| crystal | space group | functional | result |
|---|---|---|---|
| Tl2MoBr4Cl2 | C2/m, monoclinic | r²SCAN+U+rVV10 | first-neighbor distance r(Mo–Cl) 2.37 Å; first-neighbor distance r(Mo–Br) 2.53 Å; first-neighbor distance r(Tl–Cl) 3.31 Å |
| CaAgSeF | P4/nmm | DFT-r2SCAN | first-neighbor distance r(Ca–F) 2.36 Å; first-neighbor distance r(Ag–Se) 2.78 Å |
| ScNiRhSi3 | I4/mmm | DFT-r2SCAN | first-neighbor distance r(Ni–Si) 2.23 Å; first-neighbor distance r(Rh–Si) 2.36 Å; first-neighbor distance r(Sc–Si) 2.95 Å |
| SrCa2LaS4 | P2/m | DFT-r2SCAN | first-neighbor distance r(Ca–S) 2.86 Å; first-neighbor distance r(La–S) 2.94 Å; first-neighbor distance r(Sr–S) 2.97 Å |
| Mn-Co-Ga compound MnCoGa2 | I4/mmm, tetragonal | DFT-r2SCAN | first-neighbor distance r(Co–Ga) 2.62 Å; first-neighbor distance r(Mn–Ga) 2.62 Å |
| PrPS4 | I41/acd | DFT-r2SCAN | first-neighbor distance r(P–S) 2.04 Å; first-neighbor distance r(Pr–S) 2.93 Å |
| Y-Mg compound Y4Mg3 | P6/mmm, hexagonal | DFT-r2SCAN | shortest Mg–Mg bond length 3.03 Å; shortest Y–Y bond length 3.14 Å |
| Ra2MgPuO6 | Fm-3m | DFT-r2SCAN | first-neighbor distance r(Pu–O) 2.08 Å; first-neighbor distance r(Mg–O) 2.16 Å; first-neighbor distance r(Ra–O) 2.99 Å |
| Sr-Ag compound Sr2Ag3 | Immm, orthorhombic | DFT-r2SCAN | shortest Ag–Ag bond length 2.88 Å; first-neighbor distance r(Sr–Ag) 3.27 Å |
| gold ruthenium telluride (AuRuTe4) | P2/m, monoclinic | r²SCAN+rVV10 | first-neighbor distance r(Ru–Te) 2.65 Å; first-neighbor distance r(Au–Te) 2.70 Å |
| La4GeBi2 | I-42d | r²SCAN+rVV10 | first-neighbor distance r(La–Ge) 3.05 Å; first-neighbor distance r(La–Bi) 3.26 Å |
| ZnGeN2 | P21/c | DFT-r2SCAN | first-neighbor distance r(Ge–N) 1.85 Å; first-neighbor distance r(Zn–N) 1.98 Å |
| Hf-Ti-Nb-Rh compound HfTiNbRh | P4mm, tetragonal | DFT-r2SCAN | first-neighbor distance r(Ti–Rh) 2.73 Å; first-neighbor distance r(Hf–Rh) 2.80 Å; first-neighbor distance r(Ti–Nb) 2.82 Å |
| lanthanum tin silicide (La12SnSi5) | Immm, orthorhombic | DFT-r2SCAN | shortest Si–Si bond length 2.39 Å; first-neighbor distance r(La–Si) 3.08 Å; first-neighbor distance r(La–Sn) 3.49 Å |
| Hf-Nb-Pd compound Hf2NbPd | P4/mmm, tetragonal | DFT-r2SCAN | first-neighbor distance r(Hf–Pd) 2.89 Å; first-neighbor distance r(Hf–Nb) 2.91 Å |
| neodymium ruthenium boride (NdRu2B2) | Fddd, orthorhombic | DFT-r2SCAN | first-neighbor distance r(Ru–B) 2.08 Å; first-neighbor distance r(Nd–B) 2.90 Å |
| Mg-Pd-Ag compound Mg5PdAg4 | P4/mmm, tetragonal | DFT-r2SCAN | first-neighbor distance r(Mg–Pd) 2.75 Å; first-neighbor distance r(Mg–Ag) 2.86 Å |
| Zr2FeRu5B2 | P4/mbm | DFT-r2SCAN | first-neighbor distance r(Ru–B) 2.20 Å; first-neighbor distance r(Fe–Ru) 2.59 Å; first-neighbor distance r(Zr–B) 2.63 Å |
| La4BiAs3 | Pmmm | r²SCAN+rVV10 | first-neighbor distance r(La–As) 3.05 Å; first-neighbor distance r(La–Bi) 3.15 Å |
| chromium tantalum oxide (Cr3Ta8O24) | Pmm2, orthorhombic | r²SCAN+U | first-neighbor distance r(Ta–O) 1.81 Å; first-neighbor distance r(Cr–O) 1.91 Å |
| strontium bismuth indium oxide (Sr2BiInO6) | P2_1/c, monoclinic | DFT-r2SCAN | first-neighbor distance r(Bi–O) 2.10 Å; first-neighbor distance r(In–O) 2.16 Å; first-neighbor distance r(Sr–O) 2.50 Å |
| cobalt arsenide (Co5As2) | P6_3cm, hexagonal | DFT-r2SCAN | first-neighbor distance r(Co–As) 2.28 Å |
| Ca-Ga-Al compound Ca2Ga2Al | C2/m, monoclinic | DFT-r2SCAN | first-neighbor distance r(Ga–Al) 2.62 Å; shortest Ga–Ga bond length 2.65 Å; first-neighbor distance r(Ca–Ga) 3.13 Å |
| cesium barium mercury bromide (CsBaHgBr5) | C2/c, monoclinic | r²SCAN+rVV10 | first-neighbor distance r(Hg–Br) 2.63 Å; first-neighbor distance r(Ba–Br) 3.06 Å; first-neighbor distance r(Cs–Br) 3.45 Å |
| Sc-Zr-Rh compound ScZr3Rh12 | P4/mmm, tetragonal | DFT-r2SCAN | shortest Rh–Rh bond length 2.76 Å; first-neighbor distance r(Sc–Rh) 2.76 Å; first-neighbor distance r(Zr–Rh) 2.77 Å |
| CaPdGe2 | Cmcm | DFT-r2SCAN | first-neighbor distance r(Pd–Ge) 2.46 Å; first-neighbor distance r(Ca–Pd) 3.20 Å |
| Ba-Sr-Zn compound Ba2SrZn | P4mm, tetragonal | DFT-r2SCAN | first-neighbor distance r(Sr–Zn) 3.39 Å; first-neighbor distance r(Ba–Zn) 3.53 Å; shortest Ba–Ba bond length 4.11 Å |
| Zr-Ag-In compound Zr2Ag2In | Cmmm, orthorhombic | DFT-r2SCAN | shortest Ag–Ag bond length 2.74 Å; first-neighbor distance r(Ag–In) 2.86 Å; shortest Zr–Zr bond length 3.00 Å |
| La-Ni-Ag compound LaNiAg | Cmcm, orthorhombic | DFT-r2SCAN | shortest Ni–Ni bond length 2.42 Å; first-neighbor distance r(Ni–Ag) 2.87 Å; first-neighbor distance r(La–Ni) 2.92 Å |
| magnesium scandium niobium nitride (Mg2ScNb3N6) | C2/m, monoclinic | DFT-r2SCAN | first-neighbor distance r(Nb–N) 2.13 Å; first-neighbor distance r(Mg–N) 2.19 Å; first-neighbor distance r(Sc–N) 2.21 Å |
| LiBrF6 | C2/m | r²SCAN+rVV10 | first-neighbor distance r(Br–F) 1.87 Å; first-neighbor distance r(Li–F) 1.99 Å |
| tetragonal palladous oxide | P4_2/mmc, tetragonal | DFT-r2SCAN | first-neighbor distance r(Pd–O) 2.03 Å |